Simulation summary

r²SCAN predicts that a (210)-oriented surface of MgAl2SnN4 [Pmn21] has a γ_surf of 1.96 J m-2.

r²SCAN gives BiSc3(BO3)4 [R-3] an atomic volume of 10.7 A^3/atom.